First-principles data

GGA-PBEsol run on diamond cubic Si (Fd-3m), (311) surface, 13.1 Å film, hydrogen-capped finished: E_surf with the bulk solid and H2 molecules as reference states = 0.390 J/m2
BLYP run on rhombohedral Mg2Sc2Ag3 (No. 166), (10-11) face, 8.1 Å slab (remark: doubtful: it includes the strain energy of another functional's geometry) finished: specific surface energy = 0.9 J/m2
GAM run on RhPd4 (R-3m), (10-11) surface, 7.1 Å film (remark: doubtful: the average over energy may be far from the value at the Fermi level itself, and can even change the other way) finished: density of states within about 0.2 eV of the Fermi energy = 2.042 states/eV per atom
GGA-PBEsol run on triclinic Sn6GeSi3 (No. 1) finished: unit-cell edge length a = 4.318 angstrom, b = 4.318 angstrom, length of lattice vector c = 17.98 angstrom
AM05 run on Ga2AlNAs2 (P3m1) finished: density of states within about 0.4 eV of the Fermi energy = 0.089 states/eV per atom
rVV10 run on trigonal Ti2Pt3S5Se5 (No. 156), neutral vacancy on the sulfur sublattice (VS) (site 3 of 5), 45-site supercell, all Δμ = 0 relative to the elemental phases finished: defect formation energy = 1.9 eV
r²SCAN run on tetragonal YScInN3 (No. 129), (100) face, 9.9 Å slab finished: specific surface energy = 2.1 J/m2
r²SCAN run on rhombohedral Ag6InAl (No. 148), (11-20) face, 7.6 Å slab finished: work function φ = 4.3 eV
PET-OMAD-S (machine-learned potential) run on tetragonal NiIn6 (No. 123), indium-site lead (PbIn) (site 3 of 3), sublattice concentration 1/24 (remark: doubtful: the cells may differ in a second way, such as a distortion that only some of them made, so their differences needn't come from the stated change) finished: ΔE_sub = 0.3 eV
r2SCAN+rVV10 run on monoclinic Ru6Al4SiGe (No. 12) (remark: doubtful: it includes the strain energy of another functional's geometry) finished: energy of mixing ΔE_mix (reference states: Ru3Al2Si and Ru3Al2Ge, both in space group Cmmm) = 2.803 meV per atom
HSE run on trigonal K2NaRhH6 (No. 164) finished: computed widest DOS gap near the Fermi level E_F = 4.473 eV, computed gap between the highest occupied and lowest unoccupied levels = 4.473 eV
optB88-vdW run on hexagonal Mg3Pd2Ag3 (No. 189), neutral vacancy on the silver sublattice (VAg), 24-site supercell, all Δμ = 0 relative to the elemental phases (remark: doubtful: it includes the strain energy of another functional's geometry) finished: defect formation energy = 0.8 eV
EV93 run on orthorhombic Zr3GeO (No. 63), (100) face, 7.0 Å slab finished: work function φ = 2.7 eV
BEEF-vdW run on monoclinic Ca2Mg10AlGa3 (No. 5) (remark: doubtful: it includes the strain energy of another functional's geometry) finished: energy of mixing ΔE_mix (reference states: CaMg5Ga2 and CaMg5Al2, both in space group Immm) = 3.692 meV per atom
r²SCAN run on tetragonal Mg2LaPt2 (No. 139), (100) face, 8.1 Å slab finished: specific surface energy = 1.1 J/m2
GGA-PBEsol run on chalcopyrite zinc tin arsenide finished: unit-cell edge length a = 5.837 angstrom, length of lattice vector c = 11.76 angstrom [expt.: a = 5.852 Å]